Calculated properties

crystal  symmetry  system  theory  heat of formation [eV per atom]  observed
tetragonal Ti4Fe16AlSi11  I4/mmm  -  r²SCAN  -0.42  -
monoclinic Mo4Ir5Ge  P21  -  r²SCAN  -0.30  -
tetragonal V6SbP  P4222  -  r²SCAN  -0.29  -
hexagonal Sc2MoN4  P63mc  -  r²SCAN  -1.35  -
NiAs-type RhBi  -  -  r²SCAN  -0.19  -
monoclinic Cu2Ni7O12  C2/m  -  r²SCAN+U  -0.95  -
rhombohedral MgTi(BO3)2  R-3  -  r²SCAN+U  -2.97  -
monoclinic NiCu4P3  Cc  no spin  r²SCAN+rVV10  -0.12  -
NbVO5  Pmn21  -  r²SCAN  -2.65  -
Ba3Cd2Sc2As2O5  I4/mmm  -  r²SCAN  -2.51  -
orthorhombic NbSeO4  Pnma  -  r²SCAN+rVV10  -1.99  -
monoclinic La2AlO4  P21/c  -  r²SCAN  -3.30  -
tetragonal BaFe2Ge2  I4/mmm  -  r²SCAN  -0.23  -
orthorhombic CoPtGa2O6  Pna21  -  r²SCAN+U  -1.53  -
tetragonal Mn2HgCd  P4/mmm  -  r²SCAN  0.04  -
tetragonal Cr5B3  I4/mcm  -  r²SCAN  -0.28  formation enthalpy -248.9 kJ/mol (tetragonal, 298 K)
cubic Mg2RhPt  Fm-3m  -  r²SCAN  -0.74  -
trigonal HfMnNiZn2Ge4  P3m1  -  r²SCAN  -0.27  -
monoclinic Bi2ZrSnS6  P21/m  -  r²SCAN+rVV10  -0.81  -
tetragonal Mn2PtGe  P4/mmm  -  r²SCAN  -0.43  -
PdHf2O5  C2  -  r²SCAN  -2.94  -
tetragonal NdPd3H4  P-421m  -  HSE06+D3  -0.55  -
orthorhombic Li2BaFeAlAs2P  Pmmn  -  r²SCAN  -0.87  -
cubic La3AlC  Pm-3m  -  SCAN  -0.27  -